Calculated properties

Task: estimate the RPBE ΔSCF on r2SCAN+rVV10 geometries result for a surface Rh atom (bonded to 9 Rh, and to N of the adsorbate; 0.3 Å above the adsorbate-free surface's top heavy atom; one of 2 alike) beside intact adsorbed Ta(NMe2)5 on adsorbate-free Rh(111) (adsorption density 1.01 nm⁻²) (remark: its lab check passed, but had no case like this; at best metastable, as a reacted form is lower).
Answer: binding energy Eb of the rhodium 3d5/2 level with respect to the Fermi energy after calibration to one experimental line 307.03 eV and ΔBE(Rh 3d5/2) vs. the substrate peak -0.19 eV